compound	symmetry	case	method	remark	result
electron-impact cracking of LuOF gas to LuO⁺ + F + 2e⁻	-	-	ωB97M-V//ωB97X-D3(BJ)	not checked against measurements	thermochemical threshold energy at 0 K 12.53 eV
InAs:Si (F-43m, [Si] = 1.1×10²¹ cm⁻³, 6.25% of the In sublattice)	-	without spin-orbit coupling, r2SCAN+rVV10 cell size and shape kept as before doping, periodically spaced neutral dopants	TASK on r2SCAN geometries	not checked against measurements	dopant scattering potential for electrons (rms matrix element times cell volume, between states 1.03 Å⁻¹ apart and 1.19 eV from the band edge) 41 eV Å³
Cu (copper)	#225	substitutional-interstitial F-N pair (F on the Cu site), 108-site supercell, pair separation 3.46 Å, 1 common host neighbor, N coordinated by 6 Cu	DFT-r2SCAN	-	shortest N-Cu distance 1.89 Å
a-TiO<sub>2</sub>	-	reaction Ti-O + NH3 → Ti-NH2 + H-O of one molecule with one Ti-O bond, for one representative 2.02 Å Ti–O bond, attacked Ti coordinated by 6 O, leaving O by 3 Ti, at 109° and 129° to the breaking bond	r2SCAN+rVV10	not checked against measurements; a learned potential made the glass; other bonds change too; the search is unsure in glasses with a metal	energy of the molecule beside the bond before it reacts (relative to the free gas and the empty glass) 1.46 eV
alpha-Al2O3	R-3c	N on O's site, in its lowest form at each charge	DD-r2SCAN	not checked against measurements	transition level above valence band (0/-1) 4.16 eV; pressure coefficient of the transition level's height above the valence band (0/-1) 5 meV/GPa; pressure coefficient of the transition level's depth below the conduction band (0/-1) 45 meV/GPa
HfO<sub>2</sub> (amorphous, 6.7 surface F per nm²)	-	reaction aniline → NHPh* + H* (by N-H scission), 1.19 nm² surface unit cell, gas-phase pressure of 10 Pa	transition-state theory on HSE06-D3(BJ)//r2SCAN+rVV10	r2SCAN+rVV10 missed its lab check on sticking probabilities; includes a rearrangement of the surface; one patch of a glass that a learned potential made; the product can fall back, so it assumes a further step that takes 1 s; the slab has a lower form; with estimated vibrations	log10 of the net rate per site in s⁻¹, ignoring competing reactions (150 °C) -14.3; log10 of the net rate per site in s⁻¹, ignoring competing reactions (250 °C) -11.7; log10 of the net rate per site in s⁻¹, ignoring competing reactions (350 °C) -11.0; log10 of the net rate per site in s⁻¹, ignoring competing reactions (450 °C) -11.4
the aqueous cleavage of the Si-N bond of Si(NH2)2F-NHSiH3 (a cluster model of silicon nitride) by HF	-	1 further explicit water, etchant at 1 mol/L, associative path	ωB97M-V/SMD//B3LYP-D4	this method missed its lab check	electronic energy of the product complex relative to the separated reactants -143.0 kJ/mol
In-Ga-Zn oxide (amorphous, 2:1:2 metal atomic ratio)	-	Zn atom (with a share of the trapped electrons; neighbours O at 1.92, 1.98 and 2.07 Å; nearest metal In at 2.62 Å; 4.04 Å from the defect) at interstitial H (charge -1; as a hydroxyl; nearest metals Zn at 2.4 Å, Zn at 2.4 Å, Zn at 2.6 Å, In at 2.9 Å and In at 3.0 Å)	DFT-r2SCAN	a learned potential made the glass; it may ionize in a larger cell; metals trap two of the electrons, and in HSE06 such forms are almost never as stable as charge +1; includes a lasting rearrangement of the glass	gain of s electrons in the atom's sphere (relative to the same atom without the defect) 0.05
layered hexagonal (held flat) Al0.83Sc0.17N with O on 12.5% of the anion sites and compensating vacancies on 4.17% of the cation sites	-	stress-free, one quasi-random Al38Sc8N42O6 cell	HSE06 on r2SCAN+rVV10 geometries	not checked against measurements	highest filled level relative to the wurtzite phase's (aligned at the anions) 0.37 eV; lowest empty level relative to the wurtzite phase's (aligned at the anions) -0.20 eV
the gas-phase dissociative ionization e⁻ + GaO(OH) → Ga(OH) + O⁺ + 2 e⁻	-	-	ωB97M-V//ωB97X-D3(BJ)	not checked against measurements	thermochemical threshold energy at 0 K 16.82 eV
In-Ga-Zn oxide (amorphous, 2:1:1 metal atomic ratio)	-	O atom (bonded to 1 In and 2 Ga; 2.59 Å from the defect) at interstitial H (charge -1; as H on metal; nearest metals Ga at 1.6 Å, In at 2.1 Å, Ga at 2.9 Å, Ga at 3.3 Å and Ga at 3.7 Å)	LAK on r2SCAN geometries	such values missed their lab check; a learned potential made the glass; usually not the lowest form at this charge; includes a lasting rearrangement of the glass	quadrupole coupling C_Q of ¹⁷O 4.31 MHz
two-atom system of uncharged Ti and Sn in free space	-	unrestricted formalism, lowest electronic state obtained	scalar-relativistic r2SCAN	-	expectation value of S² (2 Å apart) 6.08; expectation value of S² (2.2 Å apart) 6.15; expectation value of S² (2.4 Å apart) 6.03